Relaxed structures from a DFT study of Cu substituting for Ta at the (10-12) twin boundary in WC-type TaN

They can include metastable forms and reference structures, such as a clean host or a free molecule. Learned potentials proposed many of the starting structures, and made any amorphous part.

A periodic cell (CuN64Ta63), relaxed in r2SCAN:
128
Lattice="11.746 0 0 -5.873 10.1724 0 0 0 11.539" pbc="T T T"
Cu -0.002 0.001 0.001
Ta 2.909 0.018 0.001
Ta 5.871 0 0.001
Ta 8.834 0.018 0.001
Ta 1.469 2.511 0.001
Ta 4.398 2.541 0.001
Ta 7.345 2.541 0.001
Ta 10.274 2.511 0.001
Ta -2.938 5.087 0.001
Ta -0.002 5.071 0.001
Ta 2.934 5.087 0.001
Ta 5.871 5.092 0.001
Ta -1.483 7.637 0.001
Ta 1.48 7.637 0.001
Ta 4.432 7.643 0.001
Ta 7.311 7.643 0.001
N 4.409 0.844 1.438
N 7.334 0.844 1.438
N -0.002 3.378 1.437
N 2.934 3.398 1.438
N 5.871 3.391 1.438
N 8.808 3.398 1.438
N -1.469 5.935 1.44
N 1.465 5.935 1.44
N 4.397 5.931 1.438
N 7.346 5.931 1.438
N -2.95 8.484 1.437
N -0.002 8.476 1.44
N 2.946 8.484 1.437
N 1.546 0.894 1.494
N 10.197 0.893 1.494
N 5.871 8.386 1.494
Ta 11.745 0 2.811
Ta 2.937 0.008 2.885
Ta 5.871 -0.001 2.885
Ta 8.806 0.008 2.885
Ta 1.474 2.541 2.884
Ta 4.407 2.546 2.885
Ta 7.336 2.546 2.885
Ta 10.268 2.541 2.885
Ta -2.937 5.087 2.885
Ta -0.002 5.086 2.885
Ta 2.934 5.087 2.885
Ta 5.871 5.082 2.885
Ta -1.47 7.63 2.885
Ta 1.467 7.63 2.885
Ta 4.409 7.624 2.885
Ta 7.334 7.624 2.885
N 1.457 0.842 4.317
N 4.403 0.848 4.33
N 7.34 0.848 4.33
N 10.286 0.842 4.317
N -0.002 3.39 4.332
N 2.935 3.391 4.33
N 5.871 3.391 4.328
N 8.808 3.391 4.33
N -1.469 5.934 4.328
N 1.466 5.934 4.328
N 4.403 5.934 4.33
N 7.34 5.934 4.33
N -2.939 8.477 4.332
N -0.002 8.476 4.328
N 2.935 8.477 4.332
N 5.871 8.488 4.317
Ta 5.871 0.001 5.77
Ta 11.744 0 5.771
Ta -1.467 2.541 5.77
Ta 1.464 2.541 5.77
Ta 4.402 2.542 5.77
Ta 7.341 2.542 5.77
Ta -0.002 5.085 5.77
Ta 2.936 5.086 5.77
Ta 5.871 5.088 5.77
Ta 8.807 5.086 5.77
Ta -4.407 7.632 5.77
Ta -1.471 7.63 5.77
Ta 1.468 7.63 5.771
Ta 4.403 7.632 5.77
Ta -2.941 10.171 5.77
Ta 2.938 10.171 5.77
N 1.457 0.842 7.224
N 4.403 0.848 7.211
N 7.34 0.848 7.211
N 10.286 0.842 7.224
N -0.002 3.39 7.209
N 2.935 3.391 7.211
N 5.871 3.391 7.213
N 8.808 3.391 7.211
N -1.469 5.934 7.213
N 1.466 5.934 7.213
N 4.403 5.934 7.211
N 7.34 5.934 7.211
N -2.939 8.477 7.209
N -0.002 8.476 7.213
N 2.936 8.477 7.209
N 5.871 8.488 7.224
Ta 2.937 0.008 8.656
Ta 5.871 -0.001 8.656
Ta 8.806 0.008 8.656
Ta 11.744 0 8.73
Ta 1.474 2.541 8.656
Ta 4.407 2.546 8.655
Ta 7.336 2.546 8.655
Ta 10.268 2.541 8.656
Ta -2.937 5.087 8.656
Ta -0.002 5.086 8.655
Ta 2.934 5.087 8.656
Ta 5.871 5.082 8.655
Ta -1.47 7.63 8.655
Ta 1.467 7.63 8.655
Ta 4.409 7.624 8.656
Ta 7.334 7.624 8.656
N 1.545 0.893 10.047
N 10.197 0.894 10.046
N 5.872 8.386 10.046
N 4.409 0.844 10.103
N 7.334 0.844 10.103
N -0.002 3.378 10.104
N 2.934 3.398 10.103
N 5.871 3.391 10.103
N 8.808 3.398 10.103
N -1.468 5.935 10.101
N 1.465 5.935 10.101
N 4.397 5.931 10.103
N 7.346 5.931 10.103
N -2.95 8.484 10.104
N -0.002 8.476 10.101
N 2.946 8.484 10.104

A periodic cell (CuN88Ta87), relaxed in r2SCAN with the first 24 atoms held:
176
Lattice="5.873 5.8473 0 -5.873 5.8473 0 0 0 28.5803" pbc="T T T"
N 0 0.458 0.198
Ta -4.405 4.554 0.207
Ta -1.468 4.554 0.207
Ta 1.468 4.554 0.207
Ta 4.405 4.554 0.207
N -2.937 6.305 0.198
N 0 6.305 0.198
N 2.937 6.305 0.198
N -2.936 3.952 1.612
N 0 3.952 1.612
N 2.936 3.952 1.612
N 0 9.799 1.612
Ta 0 1.854 1.79
Ta -2.937 7.701 1.79
Ta 0 7.701 1.79
Ta 2.937 7.701 1.79
N -4.405 5.144 26.833
N -1.468 5.144 26.833
N 1.468 5.143 26.833
N 4.405 5.144 26.833
Ta -4.405 7.285 27.566
Ta -1.468 7.285 27.566
Ta 1.468 7.285 27.566
Ta 4.405 7.285 27.566
N -4.405 6.339 2.823
N -1.468 6.339 2.822
N 1.468 6.34 2.823
N 4.405 6.34 2.823
Ta -1.468 4.139 3.148
Ta 1.468 4.139 3.148
Ta -1.468 9.987 3.148
Ta 1.468 9.987 3.148
N 0 2.699 4.006
N -2.937 8.547 4.005
N 0 8.547 4.005
N 2.937 8.546 4.006
Ta 0 0.533 4.385
Ta -2.937 6.381 4.383
Ta 0 6.381 4.384
Ta 2.937 6.38 4.385
N -4.405 4.925 5.239
N -1.469 4.925 5.239
N 1.468 4.925 5.239
N 4.404 4.925 5.239
Ta -1.468 2.743 5.662
Ta 1.468 2.745 5.66
Ta -1.468 8.594 5.659
Ta 1.469 8.593 5.66
N -0.003 1.292 6.498
N -2.938 7.142 6.493
N 0.001 7.142 6.493
N 2.939 7.14 6.498
Ta -2.936 4.961 6.909
Ta -0.001 4.961 6.909
Ta 2.937 4.96 6.912
Ta -0.001 10.807 6.912
N 1.465 3.514 7.75
N -1.469 9.364 7.748
N 1.471 9.362 7.75
N -1.469 3.51 7.753
Ta -4.408 7.176 8.166
Ta -1.468 7.18 8.162
Ta 1.471 7.176 8.166
Ta 4.405 7.167 8.182
N -2.935 5.731 8.998
N -0.002 5.731 8.998
N 2.938 5.726 9.012
N -0.002 11.573 9.012
Ta -2.932 3.542 9.427
Ta -0.005 3.542 9.427
Ta 2.93 3.543 9.428
Ta 0.007 9.39 9.428
N -1.468 7.967 10.248
N -1.468 2.102 10.257
N 1.465 2.105 10.251
N 1.472 7.952 10.251
Ta 4.405 5.724 10.731
Ta -4.402 5.752 10.661
Ta -1.468 5.767 10.657
Ta 1.466 5.752 10.661
N -2.924 4.332 11.538
N -0.012 4.332 11.538
N 2.856 4.303 11.476
N 0.081 10.151 11.476
Ta -0.015 2.169 11.961
Ta -2.961 7.989 11.954
Ta 0.025 7.989 11.954
Ta 2.951 8.016 11.961
N -4.419 6.587 12.536
N -1.468 6.6 12.533
N 1.482 6.587 12.536
N 4.405 6.625 12.536
Ta -1.468 4.412 13.26
Ta 1.609 4.445 13.288
Ta 1.327 10.293 13.289
Cu -1.469 9.705 13.614
N -2.95 5.369 14.439
N 0.013 5.369 14.439
N 2.92 5.397 14.514
Ta 4.405 7.031 14.477
Ta -1.468 7.051 14.498
Ta -4.398 7.201 14.479
Ta 1.462 7.201 14.479
N 0.016 11.244 14.514
N -0.004 1.895 15.889
N -2.939 7.749 15.895
N 0.003 7.749 15.895
N 2.941 7.741 15.889
Ta -2.94 3.988 16.061
Ta 0.003 3.988 16.06
Ta 2.896 4.024 16.079
Ta 0.04 9.871 16.079
N -4.402 5.355 17.113
N -1.468 5.372 17.085
N 1.465 5.355 17.114
N 4.405 5.373 17.114
Ta -1.468 1.713 17.432
Ta 1.465 1.71 17.43
Ta -1.468 7.574 17.425
Ta 1.471 7.557 17.43
N -2.934 3.152 18.288
N -0.002 3.152 18.288
N 2.937 3.153 18.292
N 0 9.001 18.292
Ta -2.933 5.32 18.665
Ta -0.003 5.32 18.665
Ta 2.937 5.322 18.674
Ta -0.001 11.17 18.674
N -4.404 6.774 19.528
N -1.468 6.776 19.523
N 1.468 6.774 19.528
N 4.405 6.776 19.53
Ta -1.468 3.109 19.941
Ta 1.468 3.108 19.942
Ta -1.468 8.955 19.943
Ta 1.469 8.955 19.942
N -2.936 4.559 20.781
N 0 4.559 20.781
N 2.937 4.559 20.784
N 0 10.407 20.784
Ta 0 0.893 21.195
Ta -2.936 6.74 21.192
Ta 0 6.74 21.192
Ta 2.937 6.74 21.195
N -1.468 2.341 22.041
N 1.469 2.341 22.041
N -1.468 8.188 22.04
N 1.468 8.188 22.041
Ta -4.404 4.524 22.449
Ta -1.468 4.524 22.449
Ta 1.468 4.524 22.449
Ta 4.405 4.524 22.45
N 0 0.126 23.291
N -2.936 5.974 23.29
N 0 5.974 23.29
N 2.936 5.974 23.291
Ta 0 2.313 23.714
Ta -2.936 8.16 23.714
Ta 0 8.16 23.714
Ta 2.937 8.161 23.714
N -1.468 3.753 24.545
N 1.468 3.753 24.545
N -1.468 9.6 24.545
N 1.468 9.6 24.545
Ta -4.405 5.947 24.952
Ta -1.468 5.947 24.952
Ta 1.468 5.947 24.952
Ta 4.405 5.947 24.952
N 0 1.537 25.831
N -2.936 7.384 25.831
N 0 7.384 25.831
N 2.937 7.384 25.831
Ta -2.937 3.707 26.247
Ta 0 3.707 26.247
Ta 2.937 3.707 26.247
Ta 0 9.554 26.247

A periodic cell (CuN88Ta87), relaxed in r2SCAN with the first 24 atoms held:
176
Lattice="5.873 5.8473 0 -5.873 5.8473 0 0 0 28.5803" pbc="T T T"
N 0 0.458 0.198
Ta -4.405 4.554 0.207
Ta -1.468 4.554 0.207
Ta 1.468 4.554 0.207
Ta 4.405 4.554 0.207
N -2.937 6.305 0.198
N 0 6.305 0.198
N 2.937 6.305 0.198
N -2.936 3.952 1.612
N 0 3.952 1.612
N 2.936 3.952 1.612
N 0 9.799 1.612
Ta 0 1.854 1.79
Ta -2.937 7.701 1.79
Ta 0 7.701 1.79
Ta 2.937 7.701 1.79
N -4.405 5.144 26.833
N -1.468 5.144 26.833
N 1.468 5.143 26.833
N 4.405 5.144 26.833
Ta -4.405 7.285 27.566
Ta -1.468 7.285 27.566
Ta 1.468 7.285 27.566
Ta 4.405 7.285 27.566
N -4.405 6.349 2.826
N -1.468 6.349 2.827
N 1.468 6.349 2.826
N 4.405 6.349 2.826
Ta -1.468 4.15 3.149
Ta 1.468 4.15 3.149
Ta -1.468 9.997 3.149
Ta 1.468 9.997 3.149
N 0 2.716 4.011
N -2.937 8.562 4.011
N 0 8.563 4.011
N 2.936 8.563 4.011
Ta 0 0.55 4.387
Ta -2.936 6.397 4.388
Ta 0 6.397 4.388
Ta 2.937 6.398 4.387
N -4.405 4.946 5.243
N -1.469 4.947 5.244
N 1.467 4.946 5.243
N 4.404 4.946 5.243
Ta -1.468 2.769 5.663
Ta 1.468 2.768 5.664
Ta -1.468 8.615 5.664
Ta 1.468 8.616 5.663
N 0 1.321 6.499
N -2.936 7.167 6.501
N -0.001 7.167 6.501
N 2.936 7.169 6.499
Ta -2.937 4.989 6.918
Ta -0.001 4.989 6.918
Ta 2.936 4.99 6.913
Ta 0 10.838 6.913
N -1.469 3.548 7.76
N 1.468 3.546 7.758
N -1.469 9.391 7.755
N 1.468 9.393 7.758
Ta -4.405 7.21 8.172
Ta -1.469 7.205 8.175
Ta 1.467 7.21 8.172
Ta 4.404 7.215 8.168
N -2.934 5.764 9.013
N -0.003 5.764 9.013
N 2.935 5.767 9.004
N 0.001 11.615 9.004
Ta -2.937 3.581 9.441
Ta 0 3.581 9.44
Ta 2.936 3.579 9.429
Ta 0 9.426 9.429
N 1.475 2.145 10.258
N -1.469 2.155 10.26
N -1.468 7.986 10.258
N 1.461 7.992 10.258
Ta -4.401 5.795 10.676
Ta -1.468 5.797 10.709
Ta 1.463 5.795 10.676
Ta 4.404 5.805 10.658
N 2.947 4.376 11.519
N -0.011 10.224 11.519
N -2.948 4.363 11.555
N 0.011 4.363 11.555
Ta -2.923 8.024 11.947
Ta -0.014 8.024 11.946
Ta 0.009 2.196 11.973
Ta 2.927 8.043 11.973
N 4.405 6.631 12.549
N -4.396 6.603 12.561
N -1.469 6.645 12.636
N 1.459 6.603 12.561
Ta 4.404 4.52 13.225
Ta 1.515 4.378 13.274
Ta 1.42 10.225 13.274
Ta -1.469 4.593 13.369
Cu -1.468 7.951 14.314
N -3.039 5.268 14.472
N 0.102 5.268 14.472
N 2.937 5.396 14.488
Ta -4.339 7.112 14.533
Ta 1.402 7.112 14.533
Ta 4.404 7.17 14.512
N -0.002 11.244 14.489
N 0.013 1.869 15.898
N -2.973 7.711 15.912
N 0.036 7.711 15.913
N 2.923 7.717 15.898
Ta -2.925 3.98 16.073
Ta -0.013 3.98 16.073
Ta 2.931 3.959 16.067
Ta 0.004 9.807 16.067
N -4.41 5.328 17.113
N -1.469 5.317 17.109
N 1.473 5.328 17.113
N 4.404 5.328 17.113
Ta -1.469 1.674 17.441
Ta -1.469 7.512 17.379
Ta 1.461 1.671 17.45
Ta 1.474 7.518 17.45
N -2.937 3.116 18.305
N 0 3.116 18.305
N 2.94 3.113 18.281
N -0.004 8.96 18.281
Ta -2.934 5.283 18.674
Ta -0.004 5.284 18.674
Ta 2.939 5.282 18.671
Ta -0.003 11.129 18.671
N -4.403 6.742 19.538
N -1.468 6.746 19.52
N 1.467 6.742 19.538
N 4.405 6.739 19.532
Ta -1.469 3.075 19.949
Ta 1.468 3.074 19.947
Ta -1.469 8.916 19.932
Ta 1.468 8.922 19.947
N -2.936 4.53 20.788
N -0.001 4.53 20.788
N 2.938 4.528 20.784
N -0.001 10.375 20.785
Ta 0 0.863 21.198
Ta -2.935 6.712 21.195
Ta -0.002 6.712 21.195
Ta 2.936 6.71 21.198
N -1.468 2.317 22.045
N 1.468 2.317 22.044
N -1.468 8.164 22.04
N 1.469 8.164 22.044
Ta 4.405 4.499 22.449
Ta -4.405 4.501 22.452
Ta -1.468 4.502 22.453
Ta 1.468 4.501 22.451
N 0 0.106 23.292
N -2.937 5.955 23.292
N 0 5.955 23.292
N 2.937 5.954 23.292
Ta 0 2.296 23.716
Ta -2.936 8.144 23.715
Ta 0 8.143 23.715
Ta 2.937 8.144 23.716
N -1.468 3.739 24.548
N 1.468 3.739 24.547
N -1.468 9.586 24.546
N 1.468 9.586 24.547
Ta -4.405 5.936 24.952
Ta -1.468 5.936 24.952
Ta 1.468 5.936 24.952
Ta 4.405 5.935 24.951
N 0 1.529 25.832
N -2.937 7.376 25.832
N 0 7.376 25.832
N 2.936 7.376 25.832
Ta -2.937 3.702 26.248
Ta 0 3.701 26.248
Ta 2.937 3.701 26.248
Ta 0 9.549 26.248

A periodic cell (CuN88Ta87), relaxed in r2SCAN with the first 24 atoms held:
176
Lattice="5.873 5.8473 0 -5.873 5.8473 0 0 0 28.5803" pbc="T T T"
N 0 0.458 0.198
Ta -4.405 4.554 0.207
Ta -1.468 4.554 0.207
Ta 1.468 4.554 0.207
Ta 4.405 4.554 0.207
N -2.937 6.305 0.198
N 0 6.305 0.198
N 2.937 6.305 0.198
N -2.936 3.952 1.612
N 0 3.952 1.612
N 2.936 3.952 1.612
N 0 9.799 1.612
Ta 0 1.854 1.79
Ta -2.937 7.701 1.79
Ta 0 7.701 1.79
Ta 2.937 7.701 1.79
N -4.405 5.144 26.833
N -1.468 5.144 26.833
N 1.468 5.143 26.833
N 4.405 5.144 26.833
Ta -4.405 7.285 27.566
Ta -1.468 7.285 27.566
Ta 1.468 7.285 27.566
Ta 4.405 7.285 27.566
N -4.405 6.336 2.821
N -1.468 6.336 2.821
N 1.469 6.335 2.822
N 4.404 6.335 2.822
Ta -1.468 4.135 3.147
Ta 1.468 4.136 3.148
Ta -1.469 9.983 3.147
Ta 1.468 9.983 3.146
N 0 2.694 4.003
N -2.937 8.541 4.003
N 0 8.541 4.003
N 2.936 8.541 4.003
Ta -0.001 0.527 4.381
Ta -2.937 6.376 4.38
Ta 0.001 6.375 4.381
Ta 2.937 6.372 4.386
N -4.406 4.918 5.236
N -1.468 4.918 5.237
N 1.472 4.918 5.243
N 4.401 4.917 5.242
Ta -1.469 2.738 5.656
Ta 1.47 2.738 5.658
Ta -1.47 8.585 5.658
Ta 1.468 8.585 5.656
N -0.004 1.286 6.489
N -2.937 7.134 6.486
N 0.003 7.134 6.489
N 2.936 7.128 6.495
Ta 2.936 4.94 6.928
Ta -2.937 4.955 6.902
Ta 0.003 4.951 6.905
Ta -0.004 10.799 6.905
N -1.469 3.507 7.747
N 1.469 9.355 7.747
N 1.476 3.498 7.766
N -1.477 9.345 7.766
Ta -4.417 7.171 8.155
Ta -1.457 7.171 8.155
Ta 1.474 7.166 8.16
Ta 4.399 7.166 8.16
N -2.937 5.724 9.008
N 0.007 5.717 8.987
N 2.936 5.702 9.013
N -0.007 11.564 8.987
Ta -2.937 3.544 9.423
Ta -0.005 3.528 9.413
Ta 0.004 9.375 9.413
Ta 2.936 3.472 9.511
N 1.379 2.077 10.167
N -1.379 7.925 10.167
N -1.477 2.11 10.255
N 1.477 7.958 10.255
Ta -4.418 5.774 10.659
Ta -1.455 5.774 10.659
Ta 1.469 5.757 10.662
Ta 4.404 5.757 10.662
N -2.937 4.34 11.531
N 0.009 4.318 11.529
N -0.01 10.165 11.53
N 2.936 4.424 11.553
Ta 0.047 2.133 11.934
Ta -0.047 7.981 11.934
Ta 2.936 8.015 11.956
N -4.424 6.549 12.53
N -1.449 6.549 12.53
N 1.451 6.597 12.533
N 4.421 6.597 12.533
Cu -2.937 8.057 12.484
Ta 1.487 4.443 13.27
Ta 4.384 4.443 13.27
Ta -4.405 4.45 13.254
Ta -1.468 4.45 13.254
N -2.937 5.411 14.489
N 0.015 5.411 14.485
N 2.936 5.452 14.491
Ta -4.426 7.128 14.505
Ta -1.448 7.128 14.506
Ta 1.473 7.153 14.493
Ta 4.4 7.154 14.492
N -0.017 11.258 14.484
N 0 1.911 15.899
N -2.937 7.757 15.892
N -0.001 7.758 15.899
N 2.936 7.767 15.9
Ta -2.937 4.018 16.072
Ta 0.003 4.009 16.075
Ta 2.936 4.015 16.067
Ta -0.004 9.856 16.075
N -4.406 5.375 17.108
N -1.468 5.375 17.108
N 1.468 5.374 17.108
N 4.404 5.374 17.108
Ta -1.47 1.725 17.434
Ta 1.468 1.728 17.434
Ta -1.469 7.575 17.434
Ta 1.469 7.572 17.435
N -2.937 3.164 18.293
N 0.001 3.164 18.293
N 2.936 3.164 18.291
N -0.001 9.011 18.293
Ta -2.937 5.331 18.669
Ta 0 5.331 18.668
Ta 2.936 5.33 18.668
Ta -0.001 11.179 18.668
N -4.405 6.784 19.527
N -1.468 6.784 19.527
N 1.469 6.785 19.528
N 4.405 6.785 19.528
Ta -1.469 3.117 19.944
Ta 1.468 3.117 19.944
Ta -1.469 8.964 19.944
Ta 1.468 8.965 19.944
N -2.937 4.568 20.783
N 0 4.568 20.783
N 2.936 4.567 20.783
N 0 10.415 20.783
Ta 0 0.9 21.195
Ta -2.937 6.747 21.195
Ta 0 6.747 21.195
Ta 2.937 6.747 21.195
N -1.468 2.347 22.041
N 1.468 2.347 22.041
N -1.468 8.194 22.041
N 1.468 8.194 22.041
Ta -4.405 4.53 22.45
Ta -1.468 4.53 22.45
Ta 1.468 4.53 22.45
Ta 4.405 4.53 22.45
N 0 0.131 23.291
N -2.937 5.979 23.291
N 0 5.979 23.291
N 2.936 5.979 23.291
Ta 0 2.318 23.715
Ta -2.937 8.165 23.715
Ta 0 8.165 23.715
Ta 2.937 8.165 23.715
N -1.468 3.756 24.545
N 1.468 3.756 24.545
N -1.468 9.603 24.545
N 1.468 9.603 24.545
Ta 1.468 5.95 24.953
Ta 4.405 5.95 24.953
Ta -4.405 5.95 24.953
Ta -1.468 5.95 24.953
N 0 1.538 25.831
N -2.937 7.386 25.831
N 0 7.386 25.831
N 2.937 7.386 25.831
Ta -2.937 3.709 26.247
Ta 0 3.708 26.247
Ta 2.937 3.708 26.247
Ta 0 9.556 26.247

A periodic cell (CuN88Ta87), relaxed in r2SCAN with the first 24 atoms held:
176
Lattice="5.873 5.8473 0 -5.873 5.8473 0 0 0 28.5803" pbc="T T T"
N 0 0.458 0.198
Ta -4.405 4.554 0.207
Ta -1.468 4.554 0.207
Ta 1.468 4.554 0.207
Ta 4.405 4.554 0.207
N -2.937 6.305 0.198
N 0 6.305 0.198
N 2.937 6.305 0.198
N -2.936 3.952 1.612
N 0 3.952 1.612
N 2.936 3.952 1.612
N 0 9.799 1.612
Ta 0 1.854 1.79
Ta -2.937 7.701 1.79
Ta 0 7.701 1.79
Ta 2.937 7.701 1.79
N -4.405 5.144 26.833
N -1.468 5.144 26.833
N 1.468 5.143 26.833
N 4.405 5.144 26.833
Ta -4.405 7.285 27.566
Ta -1.468 7.285 27.566
Ta 1.468 7.285 27.566
Ta 4.405 7.285 27.566
N -4.405 6.341 2.825
N -1.468 6.341 2.825
N 1.468 6.341 2.825
N 4.405 6.341 2.825
Ta -1.468 4.141 3.148
Ta 1.468 4.141 3.148
Ta -1.468 9.988 3.148
Ta 1.469 9.988 3.148
N 0 2.703 4.009
N -2.937 8.55 4.01
N 0 8.55 4.009
N 2.936 8.55 4.009
Ta 0 0.536 4.385
Ta -2.936 6.384 4.385
Ta 0 6.384 4.385
Ta 2.937 6.384 4.385
N -4.405 4.929 5.245
N -1.469 4.929 5.245
N 1.468 4.929 5.245
N 4.404 4.929 5.244
Ta -1.468 2.75 5.661
Ta 1.468 2.75 5.661
Ta -1.468 8.597 5.662
Ta 1.468 8.597 5.661
N 0 1.298 6.501
N -2.937 7.146 6.501
N 0 7.146 6.501
N 2.936 7.146 6.501
Ta -2.937 4.967 6.912
Ta 0 4.967 6.912
Ta 2.936 4.966 6.912
Ta 0 10.814 6.912
N -1.469 3.519 7.76
N 1.468 3.519 7.76
N -1.469 9.365 7.761
N 1.468 9.366 7.76
Ta -4.405 7.184 8.168
Ta -1.469 7.183 8.17
Ta 1.468 7.184 8.168
Ta 4.404 7.183 8.168
N -2.935 5.735 9.011
N -0.002 5.735 9.011
N 2.936 5.733 9.008
N 0 11.581 9.008
Ta -2.936 3.549 9.433
Ta -0.001 3.549 9.433
Ta 2.935 3.547 9.434
Ta 0 9.394 9.434
N -1.469 2.108 10.266
N 1.468 2.109 10.266
N -1.469 7.957 10.269
N 1.468 7.956 10.266
Ta -4.405 5.762 10.666
Ta -1.469 5.766 10.68
Ta 1.467 5.762 10.666
Ta 4.404 5.761 10.668
N -2.936 4.327 11.547
N -0.001 4.327 11.547
N 2.936 4.327 11.55
N 0 10.175 11.55
Ta -0.002 2.153 11.967
Ta -2.934 8.006 11.975
Ta -0.003 8.006 11.975
Ta 2.938 8 11.967
N -4.404 6.562 12.546
N 1.467 6.562 12.546
N -1.469 6.578 12.576
N 4.404 6.561 12.551
Ta -4.383 4.432 13.283
Ta -1.468 4.43 13.284
Ta 1.445 4.432 13.283
Ta 4.404 4.429 13.277
N -2.934 5.433 14.524
N -0.003 5.433 14.525
N 2.937 5.399 14.504
Ta -4.422 7.149 14.494
Ta 1.484 7.148 14.494
Ta 4.404 7.148 14.506
N -0.001 11.246 14.504
Ta -1.469 7.152 14.555
N 0.007 1.902 15.921
N 2.928 7.749 15.921
N -2.974 7.828 15.872
N 0.036 7.829 15.872
Ta -2.941 4.007 16.089
Ta 0.003 4.007 16.089
Ta 2.884 4.019 16.092
Ta 0.051 9.867 16.092
N -1.469 5.275 17.143
N -4.371 5.4 17.116
N 1.434 5.4 17.116
N 4.404 5.352 17.113
Cu -1.469 7.308 17.291
Ta -1.469 1.723 17.443
Ta 1.494 1.759 17.435
Ta 1.441 7.607 17.436
N -2.934 3.162 18.304
N -0.003 3.162 18.304
N 2.842 3.23 18.302
N 0.093 9.078 18.302
Ta -2.908 5.316 18.693
Ta -0.03 5.317 18.693
Ta 2.915 5.335 18.67
Ta 0.02 11.182 18.67
N -4.392 6.782 19.52
N 1.455 6.782 19.52
N 4.404 6.777 19.53
N -1.468 6.702 19.631
Ta -1.469 8.902 19.841
Ta 1.466 3.118 19.947
Ta 1.47 8.965 19.948
Ta -1.469 3.105 19.957
N 2.946 4.546 20.763
N -2.942 4.552 20.792
N 0.004 4.553 20.793
N -0.01 10.393 20.763
Ta -0.002 0.887 21.196
Ta -2.931 6.732 21.205
Ta -0.006 6.732 21.205
Ta 2.938 6.735 21.195
N -1.468 2.332 22.046
N 1.468 2.338 22.045
N -1.468 8.185 22.019
N 1.468 8.185 22.045
Ta 4.405 4.508 22.427
Ta -4.408 4.517 22.452
Ta -1.469 4.517 22.461
Ta 1.471 4.517 22.452
N -0.004 0.118 23.286
N -2.938 5.969 23.294
N 0.001 5.969 23.294
N 2.94 5.965 23.286
Ta 0.001 2.308 23.716
Ta -2.936 8.157 23.712
Ta -0.001 8.157 23.712
Ta 2.936 8.155 23.716
N -1.469 3.747 24.548
N 1.468 3.749 24.546
N -1.469 9.597 24.537
N 1.468 9.597 24.546
Ta 4.405 5.94 24.948
Ta -4.405 5.944 24.952
Ta -1.468 5.946 24.954
Ta 1.469 5.944 24.952
N -0.001 1.533 25.83
N -2.937 7.382 25.83
N 0 7.382 25.83
N 2.937 7.381 25.83
Ta -2.937 3.705 26.248
Ta 0 3.705 26.248
Ta 2.937 3.706 26.246
Ta 0 9.553 26.246
